{"compound": "CrFeMg₁₄O₁₆", "space_group": "No. 47", "method": "r²SCAN+U shifted to the HSE06 gap", "refractive index at long wavelengths": 1.74, "electronic permittivity": 3.02, "refractive index at 589 nm": 1.76, "birefringence at long wavelengths": 0.013, "birefringence at 589 nm": 0.019, "Abbe number": 39}
{"compound": "Mn₄SiO₇TeCl₂", "space_group": "No. 11", "method": "r²SCAN+U+rVV10 shifted to the HSE06 gap", "refractive index at long wavelengths": 1.91, "electronic permittivity": 3.64, "refractive index at 589 nm": 1.95, "birefringence at long wavelengths": 0.075, "birefringence at 589 nm": 0.086, "Abbe number": 28}
{"compound": "ZrY₂Cs₂Se₆", "space_group": "No. 12", "method": "r²SCAN+rVV10 shifted to the HSE06 gap", "refractive index at long wavelengths": 2.36, "electronic permittivity": 5.55, "refractive index at 589 nm": 2.58, "birefringence at long wavelengths": 0.163, "birefringence at 589 nm": 0.272, "onset of direct absorption at 1 per μm [eV]": 2.86}
{"compound": "Na₂Cs₃I₃Br₂", "space_group": "No. 139", "method": "r²SCAN+rVV10 shifted to the HSE06 gap", "refractive index at long wavelengths": 1.69, "electronic permittivity": 2.86, "refractive index at 589 nm": 1.73, "birefringence at long wavelengths": 0.002, "birefringence at 589 nm": 0.001, "Abbe number": 28}
{"compound": "MoHfRb₂N₄", "space_group": "No. 82", "method": "r²SCAN shifted to the HSE06 gap", "refractive index at long wavelengths": 2.33, "electronic permittivity": 5.44, "refractive index at 589 nm": 2.52, "birefringence at long wavelengths": 0.007, "birefringence at 589 nm": 0.010, "Abbe number": 8.3}
{"compound": "MnNa₂S₃", "space_group": "No. 12", "method": "r²SCAN shifted to the HSE06 gap", "refractive index at long wavelengths": 2.99, "electronic permittivity": 8.95, "refractive index at 589 nm": 2.88, "birefringence at long wavelengths": 0.473, "birefringence at 589 nm": 0.460, "onset of direct absorption at 1 per μm [eV]": 1.62}
{"compound": "KCN₄HO₅", "space_group": "No. 9", "method": "r²SCAN shifted to the HSE06 gap", "refractive index at long wavelengths": 1.70, "electronic permittivity": 2.89, "refractive index at 589 nm": 1.74, "birefringence at long wavelengths": 0.274, "birefringence at 589 nm": 0.291, "Abbe number": 23}
{"compound": "CdV₂P₄O₁₄", "space_group": "No. 2", "method": "r²SCAN+U shifted to the HSE06 gap", "refractive index at long wavelengths": 1.73, "electronic permittivity": 2.98, "refractive index at 589 nm": 1.75, "birefringence at long wavelengths": 0.079, "birefringence at 589 nm": 0.089, "Abbe number": 37}